Q: What does DFT-HSE06 give for Ba3Nb4O12 in P4/mmm?
A: The density is 6.18 g/cm³ and the energy above competing phases is 22 meV/atom.

Task: estimate the DFT-r2SCAN result for Zn7Be8NiS16 in P1 (non-spin-polarized).
Answer: energy of formation -0.98 eV per atom

Task: estimate the DFT-HSE06 result for Nb2MoO8 in P1.
Answer: calculated band gap 3.48 eV

Task: estimate the r²SCAN+rVV10 result for Ca3PdAs2 in Pnma.
Answer: shear modulus 32 GPa and Young's modulus 80 GPa

Q: What does the study of a defect (r²SCAN+rVV10, against HSE06's band edges) give for a Mo dopant on a Nb site (Mo_Nb) in NbSe2Cl2 in P-1?
A: The defect's formation energy in mid-gap, under the growth that favours it is 0.92 eV.

Q: What does r²SCAN+rVV10 give for Ba2ZnS3 in Pnma?
A: The elongation of the equilibrium shape is 1.34, the flatness of the equilibrium shape is 1.02, the share of the equilibrium shape on its main form of face is 45 %, the mean surface energy of the equilibrium shape is 0.62 J/m², the formation energy of a 5 nm particle is -1.846 eV per atom and the sphericity of the equilibrium shape is 0.896.

Q: What does r²SCAN+rVV10 give for AgGaTe2 in I-42d?
A: The energy of the cheapest swap of two unlike atoms is 1.13 eV.

Task: estimate the DFT-r2SCAN result for InGaN2 in Pmc21.
Answer: density 6.61 g/cm³, energy above competing phases 33 meV/atom and cohesive energy 4.05 eV/atom